Calculated properties

Q: What does PBEsol on HSE06 geometries give for Mo on Zn's site in wurtzite ZnO (space group P63mc) (charge +2, spin 1, about C3v symmetry, nucleus: Zn with 4 O at 1.92 to 2.13 Å, 3.05 Å from the atom with the most spin, mean of 3 alike)?
A: The eQV_zz/h (⁶⁷Zn) is 32.5 MHz and the spin density integrated over the atom's Voronoi cell is 0.012 electrons.

Task: estimate the r2SCAN on HSE06 geometries result for a defect pair of Zn incorporated on the Sn sublattice and interstitial H in rutile stannic oxide (space group P4₂/mnm) (charge 0, spin 1/2, about C1 symmetry, nucleus: Zn with 4 O at 1.95 to 2.18 Å, part of the defect, 2.35 Å from the atom with the most spin).
Answer: eQV_zz/h (⁶⁷Zn) 23.1 MHz and spin density integrated over the atom's Voronoi cell -0.003 electrons